Computed values

| Crystal | Case | Functional | Remark | Atom-averaged electrostatic potential of layer 5 minus that of layer 4 (counting from the bottom) [mV] | Interlayer charge transfer (electrons moving from layer 4 up to layer 5) [×10¹² cm⁻²] | Atom-averaged electrostatic potential of layer 6 minus that of layer 5 (counting from the bottom) [mV] | Interlayer charge transfer (electrons moving from layer 5 up to layer 6) [×10¹² cm⁻²] |
|---|---|---|---|---|---|---|---|
| a 6-layer stack of MoS2 in AbA BcB AbA BcB CaC BcB stacking | sites lettered from the bottom, anions in capitals | r²SCAN+rVV10 | not checked against measurements | -55.3 | 1.77 | 45.4 | -1.68 |